DFT results

[r2SCAN + T-matrix and Boltzmann transport] wurtzite zinc oxide, lead on the zinc site, neutral point defects, number density 1·10²⁰ cm⁻³ (remark: this method missed its lab check; the longest shear waves are probably too slow): mean phonon-defect scattering rate at 0.5 THz (force-constant perturbation only) = 0.088 ns⁻¹, mean phonon-defect scattering rate at 1 THz (force-constant perturbation only) = 1.8 ns⁻¹
[r2SCAN + T-matrix and Boltzmann transport] C (space group Fd-3m), Re on C's site, charge +1, 2 unpaired electrons, no free-carrier scattering, 1e20 defects/cm³ (remark: this method missed its lab check on dopants that give free carriers; leaves out scattering by the defect's spin or reorientation): mean phonon-defect scattering rate at 4 THz (force-constant perturbation only) = 0.55 ns⁻¹, mean phonon-defect scattering rate at 6 THz (force-constant perturbation only) = 3.0 ns⁻¹, mean phonon-defect scattering rate at 8 THz (force-constant perturbation only) = 11 ns⁻¹, mean phonon-defect scattering rate at 12 THz (force-constant perturbation only) = 150 ns⁻¹, mean phonon-defect scattering rate at 16 THz (force-constant perturbation only) = 210 ns⁻¹, mean phonon-defect scattering rate at 24 THz (force-constant perturbation only) = 120 ns⁻¹
[HSE06 (partly with r2SCAN force constants) + T-matrix and Boltzmann transport] β-silicon nitride, vanadium on the silicon site, defects of charge +1 at 1 × 10²⁰ cm⁻³, no scattering by free electrons or holes (remark: the same calculation in r2SCAN missed its lab check on dopants that give free carriers; the defect's scattering is probably a little low; this method makes the pure crystal's conductivity far too high): mean phonon-defect scattering rate at 2 THz (force-constant perturbation only) = 0.26 ns⁻¹, mean phonon-defect scattering rate at 3 THz (force-constant perturbation only) = 2.5 ns⁻¹, mean phonon-defect scattering rate at 4 THz (force-constant perturbation only) = 3.9 ns⁻¹, mean phonon-defect scattering rate at 6 THz (force-constant perturbation only) = 24 ns⁻¹, mean phonon-defect scattering rate at 8 THz (force-constant perturbation only) = 47 ns⁻¹, mean phonon-defect scattering rate at 12 THz (force-constant perturbation only) = 44 ns⁻¹
[r2SCAN + T-matrix and Boltzmann transport] β-Ga2O3 (space group C2/m), interstitial Ni, charge +2, 2 unpaired electrons, no free-carrier scattering, 1e20 defects/cm³ (remark: this method missed its lab check on dopants that give free carriers; the defect's scattering is probably a little low; leaves out scattering by the defect's spin or reorientation; the longest shear waves are probably too slow): mean phonon-defect scattering rate at 1 THz (force-constant perturbation only) = 0.79 ns⁻¹